Calculated properties

r²SCAN+rVV10 predicts that a 2-atom W cluster on α-cristobalite SiO2(101) with 4.9 Si-H per nm² (lowest form found, unreacted with the surface) (remark: this method missed its lab check; rests on an intact structure that is metastable against reacting with the surface) has a binding energy per atom against isolated adatoms (positive if bound) of 1.90 eV, an energy to detach one atom as an isolated adatom of 3.79 eV, an energy per atom relative to the bulk metal of 6.04 eV and a binding energy per atom against free atoms (positive if bound) of 2.32 eV. DD-PBE0 on HSE06 geometries gives a barium–niobium defect pair (BaHf–NbHf) in baddeleyite-type hafnium oxide (charge -2, spin 1/2, about C1 symmetry, nucleus: Nb with 7 O at 1.92 to 2.38 Å, part of the defect and with the most spin) (remark: not checked against measurements) a quadrupole coupling eQVzz/h of ⁹³Nb of -103 MHz.